DFT results

We ran PET-MAD-S 1.6 (machine-learned potential) on the (11-20) surface of Li2ZrF6 (P-31m) (10.0 Å film) and found that its surface energy per unit area is 0.75 J m⁻². We ran HSE06 on Pt₈Sb(100) (I4/mmm, tetragonal) (thickness t = 8.4 Å) (remark: doubtful: it includes the strain energy of another functional's geometry) and found that its surface energy per unit area is 1.88 J m⁻². We ran PBEsol on ZnFe(110) (P4/mmm, tetragonal) (thickness t = 10.7 Å) and found that its surface energy per unit area is 1.93 J m⁻². We ran PBEsol on CoV₅(010) (Cmmm, orthorhombic) (thickness t = 18.3 Å) and found that its surface energy per unit area is 3.20 J m⁻². When RuTiZr₂N₄(010) (P2₁/m, monoclinic) (thickness t = 8.0 Å) is calculated with r2SCAN, the surface energy per unit area is 2.44 J m⁻². When CrSr₂BaF₈(110) (P-1, triclinic) (thickness t = 10.6 Å) is calculated with HSE06, the surface energy per unit area is 0.30 J m⁻². When Sn₆In₅(110) (C2/m, monoclinic) (thickness t = 16.2 Å) is calculated with PBEsol, the surface energy per unit area is 0.40 J m⁻². When the (010) surface of BaSi2 (C2/m) (4.2 Å film) is calculated with PET-MAD-S 1.6 (machine-learned potential), the surface energy per unit area is 0.59 J m⁻². When AlAu₄Mg₂Sr(10-10) (R-3m, rhombohedral) (thickness t = 5.2 Å) is calculated with HSEsol (remark: doubtful: it includes the strain energy of another functional's geometry), the surface energy per unit area is 0.94 J m⁻². When the (010) surface of ZrGe (Cmcm) (10.1 Å film) is calculated with r²SCAN+SOC (remark: doubtful: it includes the strain energy of another functional's geometry), the surface energy per unit area is 1.47 J m⁻². We ran optB86b-vdW on AgRh₂Si(110) (P4/mmm, tetragonal) (thickness t = 8.1 Å) (remark: doubtful: it includes the strain energy of another functional's geometry) and found that its surface energy per unit area is 1.89 J m⁻². When the (11-20) surface of FePt2Au (R-3m) (6.9 Å film) is calculated with r²SCAN+rVV10 (remark: doubtful: it includes the strain energy of another functional's geometry), the surface energy per unit area is 2.17 J m⁻². We ran HSE06 on strontium iron niobate(010) (P2₁/c, monoclinic) (thickness t = 11.1 Å) (remark: not the ground state) and found that its surface energy per unit area is 1.13 J m⁻². We ran r2SCAN on platinum monoboride(100) (I4/mmm, tetragonal) (thickness t = 7.6 Å) and found that its surface energy per unit area is 2.15 J m⁻². We ran PBEsol on the (100) surface of VO2 (P-1) (13.8 Å film) and found that its surface energy per unit area is 1.07 J m⁻². When ZnCd₂Se₃(11-20) (P3m1, trigonal) (thickness t = 6.3 Å) is calculated with PBEsol, the surface energy per unit area is 0.36 J m⁻². When CdSiPAs(010) (Cc, monoclinic) (thickness t = 8.1 Å) is calculated with r2SCAN, the surface energy per unit area is 0.71 J m⁻². We ran r²SCAN+rVV10 on TiTa₂O₆(001) (P4₂/mnm, tetragonal) (thickness t = 17.8 Å) (remark: doubtful: it includes the strain energy of another functional's geometry) and found that its surface energy per unit area is 1.78 J m⁻². We ran PBEsol+D3 on Bi₂Ba₅O₂(010) (C2/m, monoclinic) (thickness t = 11.1 Å) (remark: doubtful: it includes the strain energy of another functional's geometry) and found that its surface energy per unit area is 0.66 J m⁻². When t-lanthanum niobate(101) (thickness t = 9.7 Å) is calculated with r2SCAN, the surface energy per unit area is 1.03 J m⁻². We ran optB88-vdW on RuW₂Ta₃(101) (P4/mmm, tetragonal) (thickness t = 12.1 Å) (remark: doubtful: it includes the strain energy of another functional's geometry) and found that its surface energy per unit area is 3.37 J m⁻². We ran HSE06 on Mo₂Ta₂C₃(001) (C2/m, monoclinic) (thickness t = 10.4 Å) (remark: doubtful: it includes the strain energy of another functional's geometry) and found that its surface energy per unit area is 2.42 J m⁻². When RhLaP(11-20) (P6₃/mmc, hexagonal) (thickness t = 8.2 Å) is calculated with PBEsol, the surface energy per unit area is 1.49 J m⁻². We ran r2SCAN on FeCr₂(001) (Fmmm, orthorhombic) (thickness t = 11.9 Å) (remark: doubtful: the cells may be in different spin or electronic states, so their differences needn't come from the stated change) and found that its surface energy per unit area is 3.77 J m⁻². When Ni₂CoFe₂Mn(110) (P4/mmm, tetragonal) (thickness t = 5.2 Å) is calculated with r2SCAN (remark: doubtful: it includes the strain energy of another functional's geometry), the surface energy per unit area is 1.94 J m⁻². We ran MACE-MPA-0 (machine-learned potential) on Zn₄Pt₅Fe(101) (P4/mmm, tetragonal) (thickness t = 11.1 Å) and found that its surface energy per unit area is 1.71 J m⁻². We ran r²SCAN+SOC on the (001) surface of CrB-type SrGe (Cmcm) (14.5 Å film) and found that its surface energy per unit area is 0.58 J m⁻². We ran PBEsol on the (010) surface of RbSr2TaO5 (Immm) (6.2 Å film) and found that its surface energy per unit area is 0.85 J m⁻². We ran r²SCAN+D3(BJ)+SOC on AlW₄Se₈(001) (F-43m, cubic) (thickness t = 10.1 Å) (remark: doubtful: it includes the strain energy of another functional's geometry) and found that its surface energy per unit area is 0.61 J m⁻². We ran r²SCAN+rVV10 on CrLa₂O₆(001) (C2/c, monoclinic) (thickness t = 4.0 Å) and found that its surface energy per unit area is 0.94 J m⁻². We ran optB88-vdW on W₂Si₃Ge(010) (Amm2, orthorhombic) (thickness t = 4.6 Å) (remark: doubtful: it includes the strain energy of another functional's geometry) and found that its surface energy per unit area is 2.02 J m⁻². When the (100) surface of MoAl (P4/nmm) (4.8 Å film) is calculated with vdW-DF-cx (remark: doubtful: it includes the strain energy of another functional's geometry), the surface energy per unit area is 2.91 J m⁻².